Compound	System	Functional	Remark	O 1s binding energy shift in the initial-state approximation, relative to the O mean in the pristine film [eV]	O 1s binding energy shift in the initial-state approximation, relative to the same atom without the defect [eV]
low-density amorphous InGaZnO4 (4.75 g/cm³)	O atom (bonded to 1 In, 1 Ga and 2 Zn; 3.23 Å from the defect) at an O vacancy (charge +2; the missing O was bonded to 1 In, 1 Ga and 2 Zn; nearest metals Zn at 2.0 Å, Ga at 2.1 Å, Zn at 2.1 Å, In at 2.9 Å and Zn at 3.1 Å)	r2SCAN	not checked against measurements; a learned potential made the glass; without the cell's charged background, about 0.2 eV higher per unit of positive charge; with the core hole its sign may differ	0.46	0.13